formula, space group, system, functional, remark, result
CdHg2Te2Se, Cmc21, hole transport, r2SCAN+SOC, "The undoped crystal's own electrons and holes change the coefficient by 10 μV/K or more up to 10¹⁹ per cm³ at 300 K, up to 10²⁰ at 600 K and up to 10²⁰ at 900 K, and the second set's often at heavier doping and lower temperature too. Those values, of which some even have their sign reversed, hang on the gap, and on giving electrons and holes the same relaxation time. r2SCAN can close a real gap. HSE06 gives these bands a gap of 0.25 eV", S at carrier concentration 1e+18 cm⁻³ and T = 900 K -74 μV K⁻¹; S at carrier concentration 1e+19 cm⁻³ and T = 900 K -23 μV K⁻¹; S at carrier concentration 1e+20 cm⁻³ and T = 900 K 191 μV K⁻¹; S at carrier concentration 1e+21 cm⁻³ and T = 900 K 86 μV K⁻¹
PbCN2, Pnma, electrons, HSE06+SOC, -, S at carrier concentration 1e+18 cm⁻³ and T = 300 K -490 μV K⁻¹; S at carrier concentration 1e+19 cm⁻³ and T = 300 K -294 μV K⁻¹; S at carrier concentration 1e+20 cm⁻³ and T = 300 K -120 μV K⁻¹; S at carrier concentration 1e+21 cm⁻³ and T = 300 K -26 μV K⁻¹
Na2Mo2O11Se2, C2/c, -, r2SCAN, without LO-TO splitting, highest phonon wavenumber at q = 0 (without LO–TO splitting) 974 cm-1
Ni3Ba2O8, C2/m, 300 K, r2SCAN+U, -, a-axis phonon thermal conductivity κph 6.9 W m⁻¹ K⁻¹; b-axis lattice thermal conductivity 8.8 W m⁻¹ K⁻¹; c-axis lattice thermal conductivity 11 W m⁻¹ K⁻¹